First-principles data

crystal; space group; system; functional; remark; result
gas-phase silylation WH2Cp2 + Si2Cl6 → WH(SiCl3)Cp2 + SiHCl3; -; -; ωB97M-V//ωB97X-D3(BJ); not checked against measurements; "ΔH_rxn at 298 K -92.6 kJ/mol; Gibbs free energy of reaction at 100 °C and 1 bar -92.3 kJ/mol; Gibbs free energy of reaction at 200 °C and 1 bar -92.7 kJ/mol; Gibbs free energy of reaction at 300 °C and 1 bar -93.3 kJ/mol; Gibbs free energy of reaction at 400 °C and 1 bar -94.0 kJ/mol"
bixbyite indium oxide; Ia-3, No. 206; point defect C_i, in the q = +4 charge state; HSE06 (partly with r2SCAN force constants) + T-matrix; "not checked against measurements; the defect's scattering is probably a little low; a charged defect's resonance can depend on the cell's size"; ν_res, lowest resonant scattering frequency of phonons, sharp or broad, from phase shifts 2.0 THz